NaMnSb (space group P4/nmm) by r2SCAN => cell volume per atom 24.7 A^3/atom
NaMgCoF5 (space group Cm) by PBE => cell volume per atom 14.3 A^3/atom
Sr2CrSbO6 (space group C2/m) by r2SCAN => D_calc 6.04 g cm⁻³, cohesive energy of the solid 5.23 eV atom⁻¹
Hf2SCl2 (space group R-3m) by HSE06 => computed band gap 0.46 eV
Cs2SnAs2O6 (space group P-3m1) by r2SCAN+rVV10 => ΔHf -1.74 eV atom⁻¹
Au2V2F15 (space group P-1) by r2SCAN+U (remark: the magnetic order is undecided) => largest atomic magnetic moment 0.54 Bohr magnetons, saturation magnetic polarisation Js 0.00 T, energy of the lowest non-ferromagnetic order relative to the ferromagnetic state -1 meV per magnetic atom
Ba2TiPoO6 (space group R3) by HSE06 => computed band gap 3.45 eV
K3Cu2Mn2F12 (space group P2) by r2SCAN+U => decomposition energy ΔEd (compound minus competing phases) 0 meV atom⁻¹
Cs2Cu3SnF12 (space group R-3m) by r2SCAN+rVV10 => ΔHf -2.46 eV atom⁻¹
double perovskite Ba2MnMoO6, element: Mn by PBEsol+U+V (U and V by linear response) => maximum local magnetic moment (PBEsol+U+V) 4.22 Bohr magnetons
NiMnI4 (space group R-3m) by r2SCAN+rVV10 => largest atomic magnetic moment 4.53 Bohr magnetons, saturation magnetic polarisation Js 0.19 T, energy of the lowest non-ferromagnetic order relative to the ferromagnetic state -6 meV per magnetic atom
La3O3TeI (space group P4/nmm) by HSE06 => computed Eg (direct) 3.00 eV